First-principles data

According to PBEsol ΔSCF on r2SCAN geometries, an O atom (bonded to 3 Al at 1.75 to 1.80 Å; 2.4 Å from the defect's centre; 3.4 Å into the amorphous Al2O3 from the electrode's outer plane) at F on O's site (1.8 Å into the amorphous Al2O3 from the electrode's outer plane) in a stack of amorphous Al2O3 between W(110) electrodes with 6.2 more O per nm² (remark: atoms' shifts narrowly missed their lab check; one small model of the interface; the stack has a lower, rebuilt form; includes a wider rearrangement of the stack; atoms move off their sites; the shift's zero is unsure by a few tenths of an eV) has a core-level O 1s binding-energy shift (relative to the mean line 3 to 5.5 Å from the metal in the amorphous Al2O3 without the defect) of -0.47 eV, an initial-state part of the O 1s shift (relative to the mean line 3 to 5.5 Å from the metal in the amorphous Al2O3 without the defect) of -0.61 eV and a final-state (screening) part of the O 1s shift (relative to the mean line 3 to 5.5 Å from the metal in the amorphous Al2O3 without the defect) of 0.14 eV.
At the PBEsol on r2SCAN geometries level, one added atom of vanadium in Ni3Si in Pm-3m (on a Ni site, having kicked out the Ni atom) shows a magnetic moment of V of 0 μB.
According to PBEsol ΔSCF on r2SCAN+rVV10 geometries, a C atom (in C2H7NSSb; bonded to 3 H and N; one of 2 alike) of the adsorbed product of the step O-Sb(NMe2)2* + H2S → O-Sb(NMe2)(SH)* + HNMe2 (earlier: Sb(NMe2)3 binds at O-H and loses NMe2 as HNMe2) on OH-terminated α-cristobalite SiO2(101) bearing 4.9 single Si–OH groups per square nanometer (surface coverage 0.61 nm⁻²) (remark: not checked against measurements; the product may have lower forms; less sure, as electrons probably drifted into a level that the hole pulls down) has a core-level C 1s binding-energy shift (relative to C bonded to 3 H and N in gaseous Sb(NMe2)3) of 0.54 eV.
According to HSE06 on r2SCAN geometries, a hydroxyl's O at interstitial H (charge -1; with two electrons trapped on metals) in amorphous ternary oxide containing indium and zinc in a mole ratio of 1 to 2 (remark: such values missed their lab check; a learned potential made the glass; most sites may ionize in a larger cell; most sites include a lasting rearrangement of the glass; most sites are probably less stable than at charge +1) has a size of the quadrupole coupling C_Q of ¹⁷O (mean over 29 sites) of 5.57 MHz, a size of the quadrupole coupling C_Q of ¹⁷O (lowest of 29 sites) of 2.90 MHz, a size of the quadrupole coupling C_Q of ¹⁷O (highest of 29 sites) of 7.56 MHz, a scatter (1σ) of the size of the quadrupole coupling C_Q of ¹⁷O (over 29 sites) of 1.21 MHz, a size of the quadrupole coupling C_Q of ¹⁷O (mean over the 5 sites where it's bonded to 2 In and 1 Zn) of 4.78 MHz and a size of the quadrupole coupling C_Q of ¹⁷O (mean over the 4 sites where it's bonded to 1 In and 1 Zn) of 6.13 MHz.
At the HSE06 on r2SCAN geometries level, an O atom (bonded to 4 In; 3.60 Å from the defect) at an O vacancy (charge 0; the missing O was bonded to 4 In; nearest metals In at 1.5 Å, In at 1.9 Å, In at 2.4 Å, In at 2.6 Å and In at 3.7 Å) in amorphous InGaZnO_x (In/Ga/Zn molar ratio 10/1/1) (remark: such values missed their lab check; a learned potential made the glass; includes a lasting rearrangement of the glass) shows a quadrupole coupling C_Q of ¹⁷O of 2.23 MHz.
At the rev-vdW-DF2 level, scission of surface-bound Mo(CH2CHCH2)3(CH2CHCH) into surface-bound Mo(CH2CHCH2)3 and CH2CHCH on Mo(110) predosed with O to 9.1 atoms/nm² (cell cross-section 1.75 nm^2) (remark: this method missed its lab check on clean surfaces' barriers) shows an activation barrier from the adsorbed reactant of 0.52 eV and a reverse activation barrier from the separately adsorbed products of 1.35 eV.
According to r2SCAN+rVV10, a gain peak (mostly the symmetric Si-H stretch of SiH3 bonded to Ge) in the infrared difference spectrum (after less before, reacting groups only, field normal to the surface, 20 cm-1 line width) of the step Si2H6(g) → SiH3* + SiH3* (at two bonded surface atoms (bare Si and bare Ge)) on otherwise H-terminated Si(110) (supercell cross-section 1.3 nm²) (remark: not checked against measurements; the product may have lower forms) has an infrared intensity gained (per cell, as that of one line of the same height) of 43 km/mol.
According to PBEsol ΔSCF on r2SCAN+rVV10 geometries, an O atom (bonded to C, and to 2 Zn of the surface) of intact adsorbed acetic acid on wurtzite ZnO(10-10) fluorinated to 11.9 F/nm² (surface coverage 0.75 nm⁻²) (remark: not checked against measurements; the surface is metastable, as it has a lower form) has a core-level O 1s binding-energy shift (relative to O bonded to C in gaseous AcOH) of 0.42 eV.